Calculated properties

otherwise bare amorphous Al2O3 slab carrying 5.4 adsorbed HF per nm², 1.11 nm² cell by r2SCAN+rVV10 (remark: a rebuilt layer, which a real surface needn't reach; from a provisional projection; one patch of a glass that a learned potential made; the slab may be too thin) → ICOHP(F-Al), mean for added F bonded to 2 Al -3.97 eV, ICOBI bond index of the F–Al bonds, averaged over added F with Al coordination number 2 0.28
AlN(10-10), with one OH on each top Al and one H on each top N, after adsorbing 2.2 HF per nm², 0.93 nm² cell by r2SCAN+rVV10 (remark: a rebuilt layer, which a real surface needn't reach; from a provisional projection; the starting surface has a lower form) → ICOHP(F-Al), mean for added F bonded to 1 Al -6.64 eV, ICOBI bond index of the F–Al bonds, averaged over added F with Al coordination number 1 0.51